Computed values

Q: What does HSE06 give for Zr3VN4 (zirconium vanadium nitride) (Pmm2) (in the unit cell of Zr3TiN4)?
A: The theoretical energy band gap is 0.00 eV.

Q: What does PET-MAD-S 1.6 (machine-learned potential) give for La3Sn2Ga intermetallic (P-3m1)?
A: The volume per atom is 30.2 Å³ per atom.

Q: What does PBEsol give for FeRu3Pt4 intermetallic (I4/mmm) (remark: not the ground state; doubtful)?
A: The DOS near E_F (about ±0.4 eV) is 1.198 states/eV per atom, the maximum local spin moment is 3.055 μ_B and the E_mix (ref. FePt and RuPt, both P4/mmm) is 13.03 meV/atom.

Task: estimate the PET-OMAD-S (machine-learned potential) result for Ba2GeSe4 (Ama2) (-2.4% (001) biaxial strain, out-of-plane dimension fixed).
Answer: elastic strain energy 6.503 meV/atom and mean in-plane normal stress in the tension-positive convention -1.466 GPa

Task: estimate the revM06 result for Al3N2P (Imm2).
Answer: theoretical direct band gap 2.005 eV

Q: What does r2SCAN+D3(BJ)-ATM give for Sr4Po3S (Pm-3m)?
A: The volume per atom is 36.8 Å³ per atom.

Task: estimate the PBEsol result for ordered Fe2As0.5P0.5 (Imma) (remark: not the ground state).
Answer: volume per atom 11.5 Å³ per atom

Q: What does Stillinger-Weber (force field) give for Cd3Zn4Se7 (R3)?
A: The lowest zone-centre optic mode frequency (negative when imaginary) is 84.11 cm⁻¹.